Within r²SCAN+rVV10, B-Y codoped zincblende AlN with 8.33% and 8.33% of the cations replaced, respectively (zero stress, one Al₄₀B₄Y₄N₄₈ special quasirandom structure (SQS)) is found to have an effective coordination number of Al of 4.0, a mean bond length of Al of 1.895 Å, an effective coordination number of Y of 4.0, a mean bond length of Y of 2.176 Å, an effective coordination number of B of 3.7 and a mean bond length of B of 1.658 Å. layered hexagonal (held flat) AlN with Li on 8.33% of the cation sites and V on 8.33% of the cation sites (stress-free, one quasi-random Al40Li4V4N48 cell) was studied in r²SCAN+rVV10, where its effective coordination number of Al equals 4.5, its mean bond length of Al equals 1.934 Å, its effective coordination number of Li equals 4.7, its mean bond length of Li equals 2.055 Å, its effective coordination number of V equals 4.4 and its mean bond length of V equals 1.875 Å. Within r²SCAN+rVV10, layered hexagonal (held flat) AlN with Mg on 16.7% of the cation sites and Zr on 16.7% of the cation sites (clamped to the wurtzite phase's (0001) plane at 0% biaxial strain, one quasi-random Al32Mg8Zr8N48 cell) is found to have an effective coordination number of Al of 3.5, a mean bond length of Al of 1.851 Å, an effective coordination number of Mg of 3.9, a mean bond length of Mg of 2.001 Å, an effective coordination number of Zr of 4.2 and a mean bond length of Zr of 2.044 Å. rock salt AlN with P on 4.17% of the anion sites (σ = 0, Al₄₈P₂N₄₆ supercell) was studied in r²SCAN+rVV10, where its effective coordination number of Al equals 5.8, its mean bond length of Al equals 2.034 Å, its effective coordination number of N equals 5.9, its mean bond length of N equals 2.029 Å, its effective coordination number of P equals 6.0 and its mean bond length of P equals 2.226 Å.